formula & system & theory & remark & Bader effective charge of nitrogen in the ground state [e] & N Bader charge (core-hole state, incl. hole charge) [e] \\
\hline
bare AlN(10-10) & surface N atom (bonded to 3 Al, and to In of the adsorbate; level with the adsorbate-free surface's top heavy atom; one of 2 alike) beside intact adsorbed InMe3, coverage 1.08 per nm² & r²SCAN on r²SCAN+rVV10 geometries & partly dissociated, with a bond stretched by over 18%; at best metastable, as a reacted form is lower & -2.22 & -1.69 \\